First-principles data

MnMg₂F₆ (P3̄1m) by r2SCAN+U => conduction-band effective mass 0.56 mₑ
C₆H₁₄ClNO₅ (P2₁) by r2SCAN+rVV10 => conduction-band effective mass 2.30 mₑ
AlZn₂CuTe₄ (I4̄2m) by r2SCAN+rVV10 => conduction-band effective mass 0.15 mₑ
CaGa2VO6 (C2/c) by r2SCAN+U => conduction-band effective mass 14.00 mₑ
AlMnRbTe₃ (Cmcm) by r2SCAN+rVV10 => conduction-band effective mass 0.37 mₑ
V₄Ba₂Te₃O₁₈ (C2/c) by r²SCAN => conduction-band effective mass 13.00 mₑ
Na5PuO4 (C2/m) by r²SCAN => conduction-band effective mass 0.65 mₑ
MnBaO₂Se (Cmcm) by r²SCAN => conduction-band effective mass 6.20 mₑ
CsYCr2O8 (P-3m1) by r²SCAN => conduction-band effective mass 2.10 mₑ
In₆Sr₂RaO₁₂ (P6̄) by r²SCAN => conduction-band effective mass 0.26 mₑ
zirconium oxydifluoride (ZrOF₂) (Pnna) by r²SCAN => conduction-band effective mass 2.00 mₑ
BiTa(P2O7)2 (P21/c) by r²SCAN => conduction-band effective mass 1.30 mₑ
BaIn2ZrCl8 (P2/m) by r2SCAN+rVV10 => conduction-band effective mass 3.60 mₑ
Ca₂GeP₂ (P2₁/c) by r²SCAN => conduction-band effective mass 0.56 mₑ
olivine-type SnMg₂S₄ by r²SCAN => conduction-band effective mass 0.77 mₑ
DyLiRb₂Cl₆ (P2₁/c) by r2SCAN+rVV10 => conduction-band effective mass 2.00 mₑ